{"compound": "HfMnB4", "space_group": "Cmmm", "method": "r²SCAN", "average volume per atom [Å3/atom]": 8.8}
{"compound": "MgPo", "space_group": "P63mc, hexagonal", "method": "HSE06", "calculated band gap [eV]": 1.90}
{"compound": "defect chalcopyrite HgAl2Te4", "method": "HSEsol", "remark": "without LO-TO splitting", "highest-frequency Γ mode without LO–TO splitting [cm⁻¹]": 338}
{"compound": "LaAlN2", "space_group": "Pna21, orthorhombic", "method": "r²SCAN", "remark": "without LO-TO splitting", "highest-frequency Γ mode without LO–TO splitting [cm⁻¹]": 772}
{"compound": "Bi6WO12", "space_group": "R-3, rhombohedral", "system": "temperature: 900, bands: hse06, carriers: electrons, doping: 19", "method": "AMSET without the carriers' screening of phonons (r2SCAN's bands fitted to HSE06's, with spin-orbit coupling)", "AMSET-predicted Seebeck coefficient α at 900 K for 10¹⁹ cm⁻³ electron doping [μV K⁻¹]": -434, "peak n-type thermoelectric power factor S²σ at 900 K from AMSET [μW/(cm K²)]": 2.5, "peak n-type thermoelectric power factor S²σ at 900 K along the most favorable axis, from AMSET [μW/(cm K²)]": 3.2, "n-type power factor anisotropy at 900 K (AMSET, best-axis peak over worst-axis value at the same doping)": 3.1, "peak n-type ZT at 900 K with an assumed lattice thermal conductivity": 0.20}
{"compound": "BaPbTi2O6", "space_group": "I4mm, tetragonal", "system": "gap: HSE06, wavelength: 215, period: 87, width: 26, height: 130", "method": "r2SCAN with the gap of HSE06, with independent particles", "Re(ñ) of the film at 215 nm": 3.12, "thin-film extinction coefficient (k) at λ = 215 nm": 1.29}
{"compound": "CuAl2AsSe2", "space_group": "I-4m2, tetragonal", "method": "r²SCAN", "bulk modulus B0 [GPa]": 73}
{"compound": "GeTe2", "space_group": "I-42d", "system": "temperature: 300", "method": "Boltzmann equation in the hybrid HSE06", "average κL at 300 K (HSE06, BTE) [W/(m·K)]": 1.35, "phonon thermal conductivity κph in the direction where it is lowest, from the Boltzmann equation with HSE06 at 300 K [W/(m·K)]": 1.21, "HSE06 Boltzmann-transport lattice thermal conductivity anisotropy (highest/lowest direction) at 300 K": 1.36, "mean ratio of phonon linewidth to phonon frequency at 300 K from the Boltzmann equation with HSE06 force constants [%]": 1.51, "coherence (tunnelling) conductivity normalised to total κL at 300 K (HSE06 + BTE) [%]": 3.40}